At the r2SCAN level, the Cl(N) defect in ScAl7N8 (Cm) (an ordered alloy, on the 2a site with 4 Al neighbours at a mean 1.94 Å) shows a nearest-neighbour Cl–Al distance, charge state -1 of 2.17 Å and a Cl off-site displacement, q = -1 of 0.80 Å.